{"formula": "B2 MgAu", "sg": "Pm-3m", "case": "+1.5% (111) biaxial strain", "xc": "EAM (force field)", "lowest optical phonon frequency at Γ (imaginary shown as negative) [cm^-1]": 235.4}
{"formula": "InSbSeTe2", "case": "nanosheet", "xc": "PET-OMat-S (machine-learned potential)", "lowest optical phonon frequency at Γ (imaginary shown as negative) [cm^-1]": 15.74}
{"formula": "4H-ZnS", "xc": "DFT (LDA)", "lowest optical phonon frequency at Γ (imaginary shown as negative) [cm^-1]": 53.37}
{"formula": "Heusler AuCuZn2", "sg": "Fm-3m", "xc": "DFT-r2SCAN", "lowest optical phonon frequency at Γ (imaginary shown as negative) [cm^-1]": 103.0}
{"formula": "Al2PSb", "sg": "R3m", "case": "-1.6% biaxial strain in the (0001) plane", "xc": "DFT-PBEsol", "lowest optical phonon frequency at Γ (imaginary shown as negative) [cm^-1]": 67.27}
{"formula": "HfCrSb2", "sg": "P-3m1", "xc": "SevenNet-l3i5 (machine-learned potential)", "remark": "not the ground state", "lowest optical phonon frequency at Γ (imaginary shown as negative) [cm^-1]": 116.4}
{"formula": "ordered Ta0.5Nb0.5S4", "sg": "P422", "xc": "PET-OMat-S (machine-learned potential)", "lowest optical phonon frequency at Γ (imaginary shown as negative) [cm^-1]": 117.5}
{"formula": "tetragonal gamma-LiAlO2", "case": "-1.6% (001) biaxial strain", "xc": "DFT-PBEsol", "lowest optical phonon frequency at Γ (imaginary shown as negative) [cm^-1]": 123.9, "ε∞ (isotropic average)": 2.792, "direction-averaged n(0)": 1.671, "birefringence (ne − no)": -0.019, "experimental value": "unstrained LiAlO2 (γ, P41212): refractive index = 1.6014 (single crystal, at 633 nm, along c)"}